monoclinic Sr₃NbV₂O₉ [No. 3]
functional: r²SCAN+U
largest spin moment within a sphere: 1.29 μB
best other order less best altermagnet: -108 meV per magnetic atom

tetragonal CrCo₄Ga₃ [No. 123]
functional: DFT-r2SCAN
largest spin moment within a sphere: 1.78 μB